Simulation summary

atomic H adsorbate on Si-terminated t-WSi2(112) with 14.5 preadsorbed Si/nm², surface cell area 1.24 nm² by r²SCAN+rVV10//rev-vdW-DF2 (remark: the same calculation in rev-vdW-DF2 missed its lab check on clean surfaces; the surface itself rearranges; the search may have missed a lower arrangement of the layer) => E_f [reference species: H2(g)] -0.79 eV, ΔE_ads relative to the clean surface (positive = weaker adsorption) -0.10 eV
the gas-phase dissociative electron attachment e⁻ + FeCpEt(CO)2 → FeEt(CO)2⁻ (rearranged) + Cp by B2GP-PLYP-D3(BJ)//ωB97X-D3(BJ) (remark: not checked against measurements; the double hybrid and the other functionals disagree) => thermochemical threshold at 0 K 3.39 eV
rutile TiO2 (space group P42/mnm), Mg on Ti's site next to Mg on Ti's site, charge -1, spin 1/2, about C1 symmetry, nucleus: Mg with 6 O at 1.90 to 2.07 Å, part of the defect, 2.07 Å from the atom with the most spin by PBEsol on HSE06 geometries (remark: this charge is never the stable one; the isotropic part lacks core polarization) => isotropic part of the ²⁵Mg hyperfine tensor 1.48 MHz, ²⁵Mg axial hyperfine parameter b (A∥ = a + 2b) -0.22 MHz
OH-terminated α-cristobalite SiO2(101) with 4.9 single Si-OH groups per nm², loss peak (mostly the O-H stretch of hydrogen-bonded OH bonded to Si; the lower in wavenumber of 2 such) in the infrared difference spectrum (after less before, reacting groups only, field normal to the surface, 20 cm-1 line width) of the step In-O-H* + HfCl4 → In-O-HfCl3* + HCl (earlier: InMe3 binds at O-H and loses Me as CH4, then H2O replaces the grafted group's Me with OH, releasing CH4 (twice)), cell area 1.6 nm² by r²SCAN+rVV10 (remark: not checked against measurements; the product may have lower forms) => decrease in IR intensity per cell (single-line equivalent, matched by peak height) 170 km/mol
o-hafnium(IV) oxide (space group Pca21, No. 29), tungsten replacing hafnium (W_Hf), charge -1, spin 3/2, about C1 symmetry, nucleus: O with 3 Hf at 2.10 to 2.23 Å and 1 W at 2.23 Å, 2.23 Å from the atom with the most spin by PBEsol on HSE06 geometries (remark: the electron may be partly the host's own) => a_iso(¹⁷O) -3.54 MHz, axial component of the ¹⁷O hyperfine tensor, (A∥ − A_iso)/2 1.40 MHz, eQV_zz/h at the ¹⁷O nucleus -1.77 MHz, integrated spin magnetization in the atom's Voronoi volume 0.078 electrons
α-In2Se3-type Ga2Se3 monolayer, at -1% biaxial strain, in a form with both metals fourfold, on the polar form's lattice by r²SCAN+rVV10 (remark: not checked against measurements) => relative energy with respect to the polar structure 53.34 meV per 5-atom cell
isolated W adatom on Al(111) with 25% Cu in the top layer by r²SCAN+rVV10 (remark: this method missed its lab check on metal adatoms; the adatom is metastable, as it's lower once it enters or rearranges the surface; the added element's arrangement is assumed) => energy of adsorption from the free atom (negative for stable adsorption) -3.423 eV
GaN capped with Si3N4 on its polar surfaces, Si atom (bonded to 3 N at 1.73 to 1.80 Å; 1.7 Å from the defect's centre; 4.5 Å into the amorphous Si3N4 from the interface at the Ga face (0001) of GaN) at an N vacancy (charge 0; spin moment 1 μB; 3.4 Å into the amorphous Si3N4 from the interface at the Ga face (0001) of GaN) in a stack by PBEsol ΔSCF on HSE06 geometries (remark: atoms' shifts narrowly missed their lab check; one small model of the interface; the frozen core made Si's shifts 12% too large in test molecules) => Si 2p binding-energy shift excluding final-state screening, vs. the same atom with no defect -0.09 eV, final-state component of the Si 2p CLS vs. the same atom in the defect-free cell -0.71 eV